Computed values

KBaMn4P4 (Cmmm)
functional: r2SCAN meta-GGA
net magnetization: 0.0 μ_B/atom

Al$_2$Si$_2$O$_7$ (C2/c, monoclinic)
functional: r2SCAN meta-GGA
formation enthalpy: -3.1 eV/atom
experiment: Al2Si2O7 (metakaolinite): formation enthalpy = -3341 kJ/mol (298 K)